Simulation summary

amorphous indium-zinc oxide (1:2 In:Zn), O atom (neighbours Zn at 1.91 Å (which has 4 O), Zn at 1.93 Å (4 O), In at 2.15 Å (5 O); 3.14 Å from the defect) at an O vacancy (charge +2; the missing O was bonded to 1 In and 3 Zn; nearest metals Zn at 2.5 Å, In at 2.8 Å, Zn at 2.9 Å, Zn at 3.0 Å and Zn at 3.1 Å), broadening width 1 eV, energies corrected to reproduce the experimental peak in ZnO | r2SCAN with half a core hole (remark: such values missed their lab check; a learned potential made the glass) | position of the 5th of 5 absorption peaks at the O K edge: 544.4 eV
isolated Zr adatom on clean β-Mo2N(001) | r2SCAN+rVV10 (remark: this method missed its lab check on metal adatoms; the slab's magnetism may be an artefact) | E_ad, free-atom reference (negative for exothermic adsorption): -5.444 eV
the aqueous cleavage of the Zr-O bond of Zr(OSiH3)2(OH)-OSiH3 (a cluster model of a silicate of Zr) by HCl, 3 further explicit waters, etchant at 1 mol/L, its parts already together, a path on which the metal first binds the new group | LC-ωPBE-D3(BJ)/SMD//B3LYP-D4 (remark: this method missed its lab check; B3LYP-D4 and ωB97M-V disagree, so the saddle may be misplaced; the metal has fewer neighbors than in many solids, so may react far more easily than its film; the metal may hold too few waters; ωB97M-V's barriers on metals are below measured ones; forms with a further bridge, which can be much lower, were left out) | ΔG‡ at 25 °C (maximum rise in G from the reactants or any prior minimum): 57.0 kJ/mol | base-10 logarithm of the per-bond Eyring rate in s⁻¹ at 25 °C and a pre-associated etchant concentration of 1 mol L⁻¹: 2.8
near-interface Si vacancy in Si3N4/Si(111), interface 1, 3.7 Å deep in Si, site with Si coordination number 4, μ_e at the VBM of Si, Si as the atomic reservoir | r2SCAN (remark: one site in one model; not checked against measurements) | formation energy, charge state +2: 2.72 eV
Na/Y co-substituted wurtzite ZnO with cation-site fractions of 16.7% Na and 16.7% Y, zero pressure, one Zn32Na8Y8O48 SQS | r2SCAN+rVV10 | effective coordination number of O: 3.7 | average first-shell bond length of O: 2.027 Å
the reaction Rh(acac)(cod)* → Rh(cod)* + acac* on Rh(211) precovered with 11.2 H per nm², 1.78 nm² cell, acac: acetylacetonate, cod: 1,5-cyclooctadiene | rev-vdW-DF2 (remark: this method missed its lab check on clean surfaces' barriers; the clean surface was searched harder than the layer; only an estimate, as no saddle converged) | E_TS(covered) − E_TS(clean), both relative to the gas phase: 1.34 eV
iridium interstitial in amorphous InGaZnO4, q = -1 e, Fermi level in mid-gap, arithmetic mean over the global-minimum sites of the cells | PBEsol on r2SCAN geometries (remark: not checked against measurements; a learned potential made the glass; charge or spin leaves the guest in some cells) | E_sol (ref. bulk Ir): 3.18 eV | solution energy with a gas-phase Ir atom as reference: -5.19 eV
wurtzite gallium(III) nitride (No. 186), Mn–vacancy complex (Mn_Ga–v_Ga), charge 0, spin 5/2, about Cs symmetry, nucleus: Ga with 4 N at 1.93 to 1.95 Å, 3.16 Å from the atom with the most spin, mean of 2 alike | DD-PBE0 on HSE06 geometries (remark: may be spin-contaminated) | ⁶⁹Ga quadrupolar coupling constant C_Q: 14.4 MHz | Voronoi atomic spin population ρ: 0.014 electrons
gaseous Pt(CO)2(NCMe), name: (acetonitrile)dicarbonylplatinum | ωB97M-V without VV10//ωB97X-D3(BJ) (remark: not checked against measurements) | isotropic static electronic polarizability: 14.3 Å3
complex of one oxygen vacancy and 2 hydrogen atoms near the interface of amorphous Al2O3 with the β-Ga2O3(-201) substrate, 3.1 angstroms inside the Al2O3 (amorphous) from interface 1 | HISS (remark: one site in one model; one charge is only metastable; the passivant doesn't stay bonded at the defect; its depth differs with its charge; the same calculation in HSE06 missed its lab check) | defect transition energy (+4/+3) measured upward from the top of the β-Ga2O3 valence band: 5.75 eV
interstitial C defect in the near-interface region of an Al2O3/4H-SiC(0001) stack, 4.0 Å from interface 2 on the amorphous Al2O3 side, C face (000-1) of 4H-SiC, q = +2: 1 Al + 2 O bonds, q = -4: 5 Al bonds | TASK (remark: one site in one model; includes a wider rearrangement of the stack; not converged with the cell's size; the same calculation in HSE06 missed its lab check) | Hubbard U of the defect level, U_eff, with q = +1 as the middle charge state: -1.00 eV
rhombohedral Bi2Te3 (R-3m), Pt on Bi's site, in the growth that favours it most, with chemical potentials relative to the elements of -0.6 eV for Pt and -0.16 eV for Bi | r2SCAN+rVV10 with HSE06 band edges (remark: not checked against measurements) | defect formation energy at the valence band maximum (q = +1): 0.81 eV | defect formation energy at the valence band maximum (q = 0): 1.43 eV | defect formation energy at the valence band maximum (q = -1): 2.14 eV | E_form (E_F at midgap): 1.23 eV
Cu (copper) (No. 225), ordered P-for-Cu substitution (1 per 16 Cu sites), Cu15P (neutral, Im-3m), loaded in tension along [110] with the transverse and shear stresses relaxed | RPBE | σ_true at 10% tensile strain: 3.13 GPa
the reaction Ru(acac)2(CO)2* → Ru(acac)2(CO)* + CO* on Ru(10-15) precovered with 1.2 acac per nm², 1.69 nm² cell, acac: acetylacetonate | RPBE//rev-vdW-DF2 (remark: the reactant is unbound in this method, so this means little) | activation energy (E_a) relative to the adsorbed reactant state: 0.00 eV
first transition state in the aqueous cleavage of the Si-N bond of Si(NH2)(OH)2-NH2 (a cluster model of silicon nitride) by two HF, 3 further explicit waters, etchant at 1 mol/L, its parts already together, associative path; at this point: Si-F forms | B3LYP-D4/C-PCM | Si–N distance to the leaving group: 1.849 Å | imaginary frequency magnitude: 98 cm⁻¹ | Si-F distance (forming bond): 2.453 Å | angle between the forming bond and the leaving-group bond: 172 °
Hf0.75Zr0.25O2 + 3.12 at.% Ca (cation basis), orthorhombic Pbca, antipolar, with 1.56% of O sites empty to balance the dopant charge, zero pressure, one Hf23Zr8CaO63 SQS | HSE06 on r2SCAN+rVV10 geometries (remark: not checked against measurements) | highest occupied level relative to that of the polar Pca2_1 phase, aligned at the anions: -0.11 eV | conduction band edge relative to that of the polar Pca21 phase, with levels aligned at the anions: 0.31 eV
bixbyite yttria, substitutional Bi on the Y site, Y site surrounded by 6 O atoms averaging 2.28 Å away, m_tot(q = +1) = 1 μB, m_tot(q = 0) = 0 μB | HISS (remark: one charge is never the lowest (negative U); the host also self-traps holes; such values missed their lab check) | free-to-bound emission linewidth at 0 K (hole capture in charge state 0): 0.57 eV
NbSi2 (niobium disilicide) (No. 180), interstitial Na (Na_i) diffusion | PBEsol on r2SCAN geometries (remark: not checked against measurements) | diffusion barrier along [001]: 0.67 eV | migration energy for three-dimensional diffusion: 1.31 eV | solution energy at the highest saddle point, relative to bulk Na: 6.95 eV
WC (tungsten carbide) (No. 187), Re at an interstitial site | r2SCAN | QTAIM atomic charge q(Re): -0.10 e | atomic magnetic moment of rhenium: 0 Bohr magnetons | relaxation volume: 20.2 Å3 | shortest Re-C interatomic distance: 2.11 Å | shortest Re-W interatomic distance: 2.34 Å
wurtzite AlN (P63mc), Ca on Al's site next to Zn on Al's site, charge -1, spin 1/2, about Cs symmetry, nucleus: Zn with 4 N at 1.99 to 2.03 Å, part of the defect, 2.03 Å from the atom with the most spin | HSE06 | eQV_zz/h (⁶⁷Zn): 16.8 MHz | electric field gradient asymmetry parameter: 0.30 | Voronoi atomic spin population ρ: 0.013 electrons | integrated s spin density inside the atomic PAW sphere: -0.005 electrons | p-projected spin magnetization within the atom's PAW sphere: -0.004 electrons | integrated d spin density inside the atomic PAW sphere: 0.024 electrons
amorphous In-Ga-Zn-O (In:Ga:Zn = 2:3:1), O atom (of a hydroxyl; neighbours In at 2.15 Å (which has 6 O), In at 2.24 Å (6 O), In at 2.39 Å (5 O); H at 0.981 Å; 0.98 Å from the defect) at interstitial H (charge +1; as a hydroxyl; nearest metals Ga at 2.6 Å, In at 2.6 Å, Ga at 2.7 Å, In at 2.8 Å and In at 3.0 Å) | r2SCAN with a full core hole (remark: such values missed their lab check; a learned potential made the glass) | shift in the O K-edge absorption threshold with respect to the same atom without the defect: 2.25 eV | O K-edge absorption centroid shift relative to the same atom without the defect: 1.04 eV
zincblende gallium(III) arsenide, substitutional Ta on the Ga site, charge +1, spin 1/2, about D2d symmetry, nucleus: Ta with 4 As at 2.50 Å, part of the defect and with the most spin | HSE06 (remark: transition-metal guests' couplings missed their lab check; much of the isotropic part may be the PAW potential's error; the PAW potential made test molecules' isotropic parts too large; the orbital term is left out, and may be large; the isotropic part lacks core polarization; in a test radical the isotropic part was over 25% off the all-electron value) | ¹⁸¹Ta principal hyperfine constant of smallest magnitude: -80.7 MHz | intermediate-magnitude principal value of the ¹⁸¹Ta hyperfine coupling tensor: -80.7 MHz | ¹⁸¹Ta A-tensor principal component with the largest absolute value: -234 MHz
hexagonal La2O3 (P-3m1), interstitial H next to interstitial H, charge 0, C2h symmetry, atom: one of the defect's two H, with 1 H and 3 La as neighbours | r2SCAN | Einstein wavenumber ν̃_E in the stiffest direction with the remaining atoms held fixed: 3016 cm⁻¹ | second-highest vibrational wavenumber from the single-atom partial Hessian (all other atoms frozen): 671 cm⁻¹ | lowest principal Einstein frequency of the atom with the rest of the lattice held fixed: 639 cm⁻¹
Sc(Me-amd)3 adsorbed on Sc/Si-terminated ScSi(010) (axes c < a < b), Me-amd: N,N'-dimethylacetamidinate | RPBE//rev-vdW-DF2 (remark: the same calculation in rev-vdW-DF2 missed its lab check) | surface binding energy of the adsorbate, E_b (negative if bound): -0.87 eV | formation energy relative to Sc(s), CH4(g), NH3(g) and H2(g): 12.06 eV